the reaction CH3OH* → CH2OH* + H* on Ru(0001) precovered with 2.9 CH2CHCH2 per nm², 1.02 nm² cell
functional: harmonic transition-state theory on rev-vdW-DF2
remark: this method missed its lab check on clean surfaces' barriers
decadic logarithm of the forward rate coefficient in s⁻¹ at 200 °C: 3.7
decadic logarithm of the forward rate coefficient in s⁻¹ at 300 °C: 5.0
decadic logarithm of the forward rate coefficient in s⁻¹ at 400 °C: 5.8
log10 of the reverse rate constant in s⁻¹ at 300 °C, per site at unit coverages: 3.8

reaction SiH3CH3* → CH3* + SiH3* on Si-terminated tetragonal MoSi2(112) precovered with 19.4 Mo per nm², 1.24 nm² cell
functional: harmonic transition-state theory on optB88-vdW//rev-vdW-DF2
remark: the same calculation in rev-vdW-DF2 missed its lab check on clean surfaces' barriers; an adsorbed state may be short-lived; it may split as it lands
decadic logarithm of the forward rate coefficient in s⁻¹ at 200 °C: 7.0
decadic logarithm of the forward rate coefficient in s⁻¹ at 300 °C: 7.9
decadic logarithm of the forward rate coefficient in s⁻¹ at 400 °C: 8.5

the reaction Mo(N(CH3)2)4* → Mo(N(CH3)2)3* + N(CH3)2* on Mo(321) precovered with 7.2 C per nm², 1.67 nm² cell
functional: harmonic transition-state theory on RPBE//rev-vdW-DF2
remark: the surface itself rearranges; an adsorbed state may be short-lived
decadic logarithm of the forward rate coefficient in s⁻¹ at 200 °C: 13.0
decadic logarithm of the forward rate coefficient in s⁻¹ at 300 °C: 13.1
decadic logarithm of the forward rate coefficient in s⁻¹ at 400 °C: 13.1

the reaction HCOOH* → COOH* + H* on Rh(111) precovered with 1.9 (EtCp) per nm², 1.57 nm² cell
functional: harmonic transition-state theory on rev-vdW-DF2
remark: this method missed its lab check on clean surfaces' barriers
decadic logarithm of the forward rate coefficient in s⁻¹ at 200 °C: 8.4
decadic logarithm of the forward rate coefficient in s⁻¹ at 300 °C: 9.1
decadic logarithm of the forward rate coefficient in s⁻¹ at 400 °C: 9.7
log10 of the reverse rate constant in s⁻¹ at 300 °C, per site at unit coverages: 2.7

the reaction SiH3* → SiH2* + H* on Si-terminated IrSi(011) (axes b < a < c) precovered with 15.3 Si per nm², 1.57 nm² cell
functional: harmonic transition-state theory on r²SCAN+rVV10//rev-vdW-DF2
remark: the same calculation in rev-vdW-DF2 missed its lab check on clean surfaces' barriers; the layer is metastable
decadic logarithm of the forward rate coefficient in s⁻¹ at 200 °C: 3.1
decadic logarithm of the forward rate coefficient in s⁻¹ at 300 °C: 4.7
decadic logarithm of the forward rate coefficient in s⁻¹ at 400 °C: 5.9

H2* ⟶ 2 H* on Mo5Si3(110) with Si termination
functional: harmonic transition-state theory on RPBE//rev-vdW-DF2
remark: the path may rise further; probably too high; only an estimate, as no saddle converged
decadic logarithm of the forward rate coefficient in s⁻¹ at 200 °C: 9.8
decadic logarithm of the forward rate coefficient in s⁻¹ at 300 °C: 10.2
decadic logarithm of the forward rate coefficient in s⁻¹ at 400 °C: 10.5
log10 of the reverse rate constant in s⁻¹ at 300 °C, per site at unit coverages: 6.3
log10 of the reaction probability per incident gas molecule at 300 °C: -1.7

decomposition of surface-bound CH2CHCHCH to surface-bound CH2CHCCH and hydrogen adatom on Ir(100)
functional: harmonic transition-state theory on optB88-vdW//rev-vdW-DF2
remark: the same calculation in rev-vdW-DF2 missed its lab check on barriers
decadic logarithm of the forward rate coefficient in s⁻¹ at 200 °C: 9.5
decadic logarithm of the forward rate coefficient in s⁻¹ at 300 °C: 10.2
decadic logarithm of the forward rate coefficient in s⁻¹ at 400 °C: 10.6
log10 of the reverse rate constant in s⁻¹ at 300 °C, per site at unit coverages: 6.5

reaction AlCpI* → Al(Cp)* + I* on Al-terminated NiAl(100)
functional: harmonic transition-state theory on rev-vdW-DF2
remark: this method missed its lab check on barriers; an adsorbate's ring lies on the surface, and has nearly left its metal
decadic logarithm of the forward rate coefficient in s⁻¹ at 200 °C: 11.0
decadic logarithm of the forward rate coefficient in s⁻¹ at 300 °C: 11.2
decadic logarithm of the forward rate coefficient in s⁻¹ at 400 °C: 11.4
log10 of the reverse rate constant in s⁻¹ at 300 °C, per site at unit coverages: 8.9

SiH2Cl2* dissociation to SiHCl2* and H* on the Co/Si-terminated CoSi(100) surface at a preadsorbed PF3 coverage of 4.3 nm⁻², 1.17 nm² cell
functional: harmonic transition-state theory on optB88-vdW//rev-vdW-DF2
remark: the same calculation in rev-vdW-DF2 missed its lab check on clean surfaces' barriers
decadic logarithm of the forward rate coefficient in s⁻¹ at 200 °C: 11.6
decadic logarithm of the forward rate coefficient in s⁻¹ at 300 °C: 11.8
decadic logarithm of the forward rate coefficient in s⁻¹ at 400 °C: 12.0
log10 of the reverse rate constant in s⁻¹ at 300 °C, per site at unit coverages: 10.1
log10(reaction probability per collision from the gas) at 300 °C, site blocking by the layer ignored: 0.0

reaction AlH(CH3)2* → AlH(CH3)* + CH3* on Al/Sc-terminated Al3Sc(111) precovered with 2.5 Me-amd per nm², 2.03 nm² cell, Me-amd: N,N'-dimethylacetamidinate
functional: harmonic transition-state theory on optB88-vdW//rev-vdW-DF2
remark: the same calculation in rev-vdW-DF2 missed its lab check on clean surfaces' barriers; the barrier may be too high, as the path starts above the reactants' lowest state; the surface itself rearranges; the layer rearranges into a higher form than its reference, and a lower one may exist
decadic logarithm of the forward rate coefficient in s⁻¹ at 200 °C: 4.2
decadic logarithm of the forward rate coefficient in s⁻¹ at 300 °C: 5.5
decadic logarithm of the forward rate coefficient in s⁻¹ at 400 °C: 6.5
log10 of the reverse rate constant in s⁻¹ at 300 °C, per site at unit coverages: 7.1
log10(reaction probability per collision from the gas) at 300 °C, site blocking by the layer ignored: 0.0

reaction Al(CH3)2(Cp)* → Al(CH3)2* + (Cp)* on Al-terminated RuAl(100)
functional: harmonic transition-state theory on r²SCAN+rVV10//rev-vdW-DF2
remark: the same calculation in rev-vdW-DF2 missed its lab check on barriers; an adsorbate's ring lies on the surface, and has nearly left its metal
decadic logarithm of the forward rate coefficient in s⁻¹ at 200 °C: 11.8
decadic logarithm of the forward rate coefficient in s⁻¹ at 300 °C: 12.2
decadic logarithm of the forward rate coefficient in s⁻¹ at 400 °C: 12.4

the reaction Si2Cl6* → 2 SiCl3* on Ni/Si-terminated NiSi(111) precovered with 7.8 Ni per nm², 1.16 nm² cell
functional: harmonic transition-state theory on r²SCAN+rVV10//rev-vdW-DF2
remark: the same calculation in rev-vdW-DF2 missed its lab check on clean surfaces' barriers; an adsorbed state may be short-lived; the path may rise further; only an estimate, as no saddle converged; may be too fast, as any rise to the separated fragments isn't counted
decadic logarithm of the forward rate coefficient in s⁻¹ at 200 °C: 13.0
decadic logarithm of the forward rate coefficient in s⁻¹ at 300 °C: 13.0
decadic logarithm of the forward rate coefficient in s⁻¹ at 400 °C: 12.9

decomposition of adsorbed SiHCl3 to adsorbed SiHCl2 and adsorbed Cl on silicon-terminated CoSi2(111) with 16.1 preadsorbed silicon atoms per square nanometer, 1.12 nm² cell
functional: harmonic transition-state theory on optB88-vdW//rev-vdW-DF2
remark: the same calculation in rev-vdW-DF2 missed its lab check on clean surfaces' barriers
decadic logarithm of the forward rate coefficient in s⁻¹ at 200 °C: 5.7
decadic logarithm of the forward rate coefficient in s⁻¹ at 300 °C: 6.8
decadic logarithm of the forward rate coefficient in s⁻¹ at 400 °C: 7.7
log10 of the reverse rate constant in s⁻¹ at 300 °C, per site at unit coverages: -0.3
log10 of the reaction probability per incident gas molecule at 300 °C: -5.4

decomposition of surface-bound CF2 to surface-bound CF and fluorine adatom on Pt(111)
functional: harmonic transition-state theory on RPBE//rev-vdW-DF2
decadic logarithm of the forward rate coefficient in s⁻¹ at 200 °C: 4.1
decadic logarithm of the forward rate coefficient in s⁻¹ at 300 °C: 5.7
decadic logarithm of the forward rate coefficient in s⁻¹ at 400 °C: 6.8
log10 of the reverse rate constant in s⁻¹ at 300 °C, per site at unit coverages: 5.3

the reaction SiH4* + F* → SiH3* + HF* on Si-terminated HfSi(210) (axes b < c < a)
functional: harmonic transition-state theory on RPBE//rev-vdW-DF2
log10 of the forward rate coefficient in s⁻¹ per surface site at 200 °C, for unit coverages of the reactants: -4.2
log10 of the forward rate coefficient in s⁻¹ per surface site at 300 °C, for unit coverages of the reactants: -1.1
log10 of the forward rate coefficient in s⁻¹ per surface site at 400 °C, for unit coverages of the reactants: 1.1
log10 of the reverse rate constant in s⁻¹ at 300 °C, per site at unit coverages: 10.7

the reaction Al(N(CH3)2)2(CH3)* → Al(N(CH3)2)2* + CH3* on Al-terminated D023-ZrAl3(110)
functional: harmonic transition-state theory on optB88-vdW//rev-vdW-DF2
remark: the same calculation in rev-vdW-DF2 missed its lab check on barriers; no saddle was found on the path
decadic logarithm of the forward rate coefficient in s⁻¹ at 200 °C: 7.9
decadic logarithm of the forward rate coefficient in s⁻¹ at 300 °C: 9.1
decadic logarithm of the forward rate coefficient in s⁻¹ at 400 °C: 9.9
log10 of the reverse rate constant in s⁻¹ at 300 °C, per site at unit coverages: 10.0
log10 of the reaction probability per incident gas molecule at 300 °C: 0.0

reaction AlCpI2* → AlCpI* + I* on Al/Cu-terminated η2-CuAl(001) (axes b < c < a)
functional: harmonic transition-state theory on optB88-vdW//rev-vdW-DF2
remark: the same calculation in rev-vdW-DF2 missed its lab check on barriers; an adsorbate's ring lies on the surface, and has nearly left its metal; the barrier may be too low, as DFT didn't follow the whole path
decadic logarithm of the forward rate coefficient in s⁻¹ at 200 °C: 9.7
decadic logarithm of the forward rate coefficient in s⁻¹ at 300 °C: 10.6
decadic logarithm of the forward rate coefficient in s⁻¹ at 400 °C: 11.2